the reaction CH3C(CH2)CH3* → CH3C(CH)CH3* + H* on Si-terminated TaSi2(10-12)
functional: harmonic transition-state theory on rev-vdW-DF2
remark: this method missed its lab check on barriers
200 °C forward rate constant, log10(k/s⁻¹): 6.6
300 °C forward rate constant, log10(k/s⁻¹): 7.8
400 °C forward rate constant, log10(k/s⁻¹): 8.6
log10 kb (s⁻¹ per site, unit coverages) at 300 °C: 4.9
log10 of the reaction probability per gas-surface collision at 300 °C: -2.5

gas-phase ligand exchange Mo(N(CH3)2)4 + BH3 → MoH(N(CH3)2)3 + BH2N(CH3)2
functional: PBE0-D3(BJ)//ωB97X-D3(BJ)
remark: not checked against measurements
ΔH_rxn at 298 K: -95.3 kJ/mol

an O vacancy near the interface of SiO2 on Si0.5Ge0.5(001) strained to Si, 5.6 Å into the amorphous SiO2 from interface 2, at a site bonded to 2 Si
functional: HISS
remark: one site in one model; shallow levels aren't counted
stable charge state q for EF anywhere in the Si0.5Ge0.5 band gap: 0.00 e

substitutional OH at the Se site in a freestanding GaSe monolayer
functional: rev-vdW-DF2
remark: such values missed their lab check
donor level (+/0) above Ev: 1.27 eV
donor ionization energy (+/0): 0.59 eV
charge-state transition energy E(+1/0) on the absolute vacuum scale: -4.74 eV
acceptor ionization energy (0/−): 1.49 eV
acceptor level (0/−) below Ec: 0.37 eV
charge-state transition energy E(0/-1) on the absolute vacuum scale: -4.53 eV

the gas-phase reaction Hf(NEt2)(OMe)3 → HfH(OMe)3 + EtN=CHMe
functional: PBE0-D3(BJ)
remark: not checked against measurements; the saddle lies below the separated products
enthalpy of activation at 298 K (one step): 161.4 kJ/mol
one-step entropy change on activation at 298 K and 1 bar: -24 J/(mol K)

amorphous indium-zinc oxide (1:1 In:Zn), H atom (neighbours In at 1.76 Å (which has 4 O), In at 2.44 Å (5 O); nearest O at 2.39 and 2.53 Å) at an O vacancy holding one H (charge +1; as H on metal; the missing O was bonded to 3 In and 1 Zn; nearest metals In at 2.0 Å, In at 2.3 Å, In at 2.5 Å, Zn at 2.6 Å and Zn at 2.6 Å)
functional: LAK on r2SCAN geometries
remark: such values missed their lab check, which had only other elements; a learned potential made the glass
²H quadrupole coupling C_Q (eQV_zz/h): 0.061 MHz
quadrupolar asymmetry parameter ηQ: 0.06

gaseous Rh(C2H4)2⁺, singlet, cation of: bis(ethylene)rhodium
functional: ωB97M-V//ωB97X-D3(BJ)
remark: a ground state's spin is unsure
electronic energy difference (triplet minus singlet): -0.07 eV

the transition state of the gas-phase ligand exchange Pt(acac)2 + Si2H6 → PtH(acac) + CH3C(O)CHC(CH3)OSiH2SiH3, singlet path, step 2 of 2; acac: acetylacetonate
functional: ωB97X-D3(BJ)
imaginary frequency ν‡ (absolute value): 104 cm-1
r(Pt–Si) for the extra bond linking the two reactants: 2.36 Å
Mayer bond index of the additional Pt–Si bond joining the two reactants: 0.80
Hirshfeld group charge Q of the atoms originating from the first reactant: 0.14 e

a free-standing (111) film of 5 cation layers cut from polar orthorhombic (Pca21) Hf0.5Zr0.5O2, polar axis c, Hf and Zr in alternate planes, with 5 H2O taken up on each face per 45 Å² cell
functional: r2SCAN+rVV10
remark: this method missed its lab check; includes the effect of the field from its faces' net charge
ΔE_ads per H2O vs. the bare slab (exothermic if negative): -1.189 eV

C2H6 adsorbed on the Al/Co termination of CoAl(110)
functional: rev-vdW-DF2
zero-point energy change on adsorption (ΔZPE): 0 eV
q_Bader(ads): -0.04 e
Δφ on adsorption at 0.91 nm² per adsorbate: -0.16 eV
top harmonic vibrational frequency of the adsorbed species: 3004 cm-1

amorphous gallium-zinc oxide (1:2 Ga:Zn), O atom (neighbours Ga at 1.83 Å (which has 4 O), Zn at 1.87 Å (3 O), Zn at 1.97 Å (4 O); 2.94 Å from the defect) at an O vacancy (charge +1; the missing O was bonded to 1 Ga and 2 Zn; nearest metals Zn at 1.6 Å, Ga at 1.8 Å, Zn at 2.4 Å, Ga at 3.2 Å and Zn at 3.4 Å)
functional: r2SCAN meta-GGA
remark: a learned potential made the glass; this form is never the stable one in HSE06
s-projected atomic spin population (PAW sphere): 0.003 electrons
spin-up minus spin-down p occupancy of the atom's PAW sphere: 0.078 electrons

NiSi [Pnma], free-standing 1.84 nm thick (010) film, slab of 11 atomic layers, ordered H adlayer (3.5 atoms/nm²) on the top surface, 300 K, transport along [100]
functional: RPBE on rescaled r2SCAN geometries
remark: not checked against measurements
conductance per unit width in the ballistic limit: 11.7 G₀/nm
ballistic conductance per unit area: 0.486 ×10¹⁵ S/m²
ballistic conductance per area normalized to the bulk value: 0.762
conductivity relative to bulk at the same constant relaxation time: 0.552
fraction of the adsorbate-free film's ballistic conductance along the same lattice direction: 0.822

bixbyite In2O3, nearest-neighbor O_i–H_i pair, q = +1, point group C1
functional: r2SCAN meta-GGA
d_min(H–O) at the defect (80-atom host supercell, 1 k-point): 1.021 Å
H···O distance from the defect's H to the nearest acceptor it faces (80-site supercell, single k-point): 1.473 Å
length of the O-H bond (the defect's 2nd shortest) calculated with one k-point in a cell of 80 lattice sites: 1.473 Å
total magnetic moment (spin contribution): 0 Bohr magnetons

O2_i molecule in a-In-Ga-Zn-O at an In:Ga:Zn atomic ratio of 1:2:1, at a site beside a void where it rests at charge 0 as a triplet O2 molecule, with O bonded to In at 2.59 Å, and O bonded to In at 2.45 Å
functional: HISS
remark: a learned potential made the glass; not checked against measurements, and a related check on crystals missed; one site in one model
transition level (0/2−) below Ec: 1.42 eV

gaseous tBuNHNH2, name: tert-butylhydrazine
functional: ωB97X-D3(BJ)
C-H bond length (min.): 1.099 Å
r_max(C–H): 1.104 Å
r_min(C–C bond): 1.530 Å
greatest internuclear distance between two C atoms bonded to each other: 1.537 Å
R_C–N: 1.478 Å
N-H bond length (min.): 1.012 Å

gas-phase dissociative electron attachment e⁻ + Si(CH2tBu)Cl3 → SiCl3 + CH2tBu⁻
functional: ωB97M-V//ωB97X-D3(BJ)
remark: not checked against measurements
Eth (thermochemical, 0 K): 3.82 eV